1. 1.3×10²¹ cm⁻³ V-doped SiC (polytype 4H, P63mc, C-site dopant fraction 2.78%), neutral charge state, periodic dopant images, hexagonal site coordinated by 4 Si, cell held at the pristine r2SCAN lattice, point symmetry m (Cs), SOC neglected: LAK on r²SCAN geometries (remark: not checked against measurements; another form is close in energy, and other methods may prefer it) calculated mean position of the lowest impurity band in the minority spin channel within the gap above E_VBM 0.66 eV, calculated minimum energy of the lowest spin-minority impurity band in the band gap, measured from the valence band maximum 0.58 eV, calculated top of the lowest impurity band in the minority-spin channel in the band gap, measured from the valence band maximum 0.72 eV, fractional occupancy of the lowest in-gap impurity band in the minority spin channel 100 %, V character of the lowest minority spin in-gap impurity band 44 %, contribution of the neighbors of V to the lowest minority-spin impurity band in the gap 24 %